First-principles data

Calculations on LaRu$_{3}$Si$_{2}$ [P6/mmm] with LDA (remark: doubtful) yield an electronic DOS in a window of about ±0.4 eV centered on the Fermi energy of 0.857 states/eV per atom.
Calculations on CaLi$_{2}$ [I4$_{1}$/amd] with r²SCAN+D3(BJ) yield an electronic DOS in a window of about ±0.4 eV centered on the Fermi energy of 0.682 states/eV per atom.
Calculations on TiIrO$_{4}$ [Cmmm] with revTPSS yield an electronic DOS in a window of about ±0.4 eV centered on the Fermi energy of 0.357 states/eV per atom.
With r2SCAN, we obtain for neutral Al$_\text{Ti}$ in TiAlC$_{2}$ [R$\bar{3}$m] (cell size N$_{atoms}$ = 28) an electronic DOS in a window of about ±0.4 eV centered on the Fermi energy of 0.419 states/eV per atom.
Calculations on Ga$_\text{Sn}$ (site 3 of 3) in ordered FeSn$_{0.5}$Ge$_{0.5}$ [P$\bar{6}$m2] (16.7% Ga substitution) with PBEsol yield an electronic DOS in a window of about ±0.4 eV centered on the Fermi energy of 0.764 states/eV per atom, a near-E$_{F}$ spin polarization of -44.96 %, a total spin magnetic moment of the cell of 18 Bohr magnetons and a largest local spin magnetic moment μ$_{spin}$ of 1.578 Bohr magnetons.
With GFN1-xTB (tight binding), we obtain for Si$_{2}$CGe [R3m] (remark: doubtful: it relaxed to a cell whose proportions differ from the given one's by over 8%) an electronic DOS in a window of about ±0.4 eV centered on the Fermi energy of 0.124 states/eV per atom.
Calculations on Sc substituting for Ti (15-fold site) in Ti7Nb3Si6 [P-62m] (1 in 14) with r2SCAN yield an electronic DOS in a window of about ±0.4 eV centered on the Fermi energy of 0.741 states/eV per atom.
Calculations on AuIn4 [Ccce] with PBEsol yield an electronic DOS in a window of about ±0.4 eV centered on the Fermi energy of 0.417 states/eV per atom.
With optB88-vdW, we obtain for IrTe2 [C2/m] (under +0.75% of biaxial strain in the (11-20) plane) an electronic DOS in a window of about ±0.4 eV centered on the Fermi energy of 0.576 states/eV per atom.
Calculations on CaSiGe [P3m1] with r2SCAN yield an electronic DOS in a window of about ±0.4 eV centered on the Fermi energy of 0.111 states/eV per atom.
Calculations on TiSnSe [P3m1] with r2SCAN yield an electronic DOS in a window of about ±0.4 eV centered on the Fermi energy of 0.675 states/eV per atom.
Calculations on In [Fm-3m] with PBE yield an electronic DOS in a window of about ±0.4 eV centered on the Fermi energy of 0.484 states/eV per atom.
With PBE, we obtain for neutral O$_\text{i}$ in LiFeP [P4/nmm] (cell size N$_{atoms}$ = 24) (remark: doubtful: the average over energy may be far from the value at the Fermi level itself, and can even change the other way) an electronic DOS in a window of about ±0.4 eV centered on the Fermi energy of 0.437 states/eV per atom.
Calculations on P$_\text{S}$ in thiospinel copper cobalt sulfide (6.25% P substitution) with PBE yield an electronic DOS in a window of about ±0.4 eV centered on the Fermi energy of 0.489 states/eV per atom.
Calculations on neutral V$_\text{P}$ in Mg$_{4}$P$_{2}$Se [P4/mmm] (cell size N$_{atoms}$ = 28) with PBE yield an electronic DOS in a window of about ±0.4 eV centered on the Fermi energy of 0.239 states/eV per atom.
Calculations on the (11-20) surface of hexagonal FeSe [P63/mmc] (5.7 Å film) with PBE (remark: doubtful) yield an electronic DOS in a window of about ±0.4 eV centered on the Fermi energy of 1.167 states/eV per atom.